Calculated properties

(0001) surface of β-Si3N4 bearing 6.0 NH2 and 6.0 NH per square nanometer, band of the symmetric N-H stretch of NH2 bonded to Mo (one mode per cell) at the reacting site after the step N-MoF5* + NH3 → N-MoF4(NH2)* + HF (earlier: MoF6 binds at N-H and loses F as HF; one surface proton had also moved), supercell cross-section 1.5 nm² / DFT-PBEsol (remark: such values missed their lab check in r2SCAN+rVV10; the product may have lower forms) / ν̃_harm 3412 cm⁻¹
m-HfO2, O_i-O_i, charge -2, C1 symmetry, local vibrational mode: the only one, mainly a stretch of O-O / DFT-r2SCAN (remark: its lab check passed, but had no case like this) / ν_harm 949 cm⁻¹ / harmonic frequency with ¹⁸O replacing ¹⁶O at both O sites of the defect 896 cm⁻¹
hydroxylated α-Al2O3(0001) (15.3 bridging OH/nm²), band of the skeletal bend at Al bonded to six O (mixed with the Hf-O stretch of O bonded to two Al and Hf; Al-O stretch of O bonded to two Al and Hf; one mode per cell) at the reacting site before the step O-H* + O-HfCl3* → (O)2HfCl2* + HCl (earlier: HfCl4 binds at O-H and loses Cl as HCl), supercell cross-section 1.4 nm² / r2SCAN+rVV10 (remark: such values missed their lab check in r2SCAN+rVV10) / ν̃_harm 759 cm⁻¹
H-terminated Si(110), band of the bend of SiH bonded to Ge and two Si (2 modes per cell) at the reacting site after the step H* + H* → H2(g) (at two bonded surface atoms (Ge-H and Ge-H)), supercell cross-section 1.3 nm² / rev-vdW-DF2 (remark: the product may have lower forms) / intensity-weighted centroid of the harmonic frequencies 596 cm⁻¹
gaseous POI, name: iodooxophosphorus / ωB97X-D3(BJ) / harmonic vibrational wavenumber (mode 1 of 3, in increasing order) 233 cm⁻¹ / harmonic vibrational wavenumber (mode 2 of 3, in increasing order) 394 cm⁻¹ / harmonic vibrational wavenumber (mode 3 of 3, in increasing order) 1320 cm⁻¹
alpha-quartz SiO2 [P3221, trigonal], B_Si-As_Si, charge 0, C1 symmetry, local vibrational mode: the 3rd highest of 3, in a phonon gap / RPBE at r2SCAN's lattice (remark: its lab check passed, but had no case like this; the structure may be metastable in r2SCAN) / ν_harm 910 cm⁻¹
wurtzite AlN [P63mc], interstitial Al, charge +1, Cs symmetry, local vibrational mode: the only one, mostly of atoms other than the defect's Al / HSE06 at r2SCAN's lattice (remark: may lie within the host's longitudinal optical band) / harmonic frequency calculated in the 72-atom host supercell 897 cm⁻¹
ZB InP, H_i-C_P, charge 0, C3v symmetry, local vibrational mode: the 2nd highest of 4, a bend or wag of H across its bond to C, 2-fold degenerate / RPBE at r2SCAN's lattice / vibrational wavenumber in the harmonic approximation using a cell with 64 sites and a single k point 685 cm⁻¹
H-covered 4H-SiC(0001) with bilayer steps, band of the bend of CH bonded to three Si (2 modes per cell) at the reacting site before the step H* + H* → H2(g) (at an atom of a step's edge and the lower terrace's nearest (C-H and Si-H); with very narrow terraces), 2.6 nm² cell / r2SCAN+rVV10 / intensity-weighted centroid of the harmonic frequencies 968 cm⁻¹ / vibrational wavenumber in the harmonic approximation with hydrogen exchanged for deuterium 826 cm⁻¹